[r2SCAN+rVV10] Ge(100)-(2×1), with one H on each dimer atom, after adsorbing 12.5 O per nm², 1.28 nm² cell (remark: a rebuilt layer, which a real surface needn't reach; from a provisional projection): mean O-Ge ICOHP (added O bonded to 1 Ge and 1 H) = -7.65 eV, mean O-Ge bond order ICOBI (added O bonded to 1 Ge and 1 H) = 0.81, mean O-H ICOHP (added O bonded to 1 Ge and 1 H) = -9.21 eV, mean O-H bond order ICOBI (added O bonded to 1 Ge and 1 H) = 0.73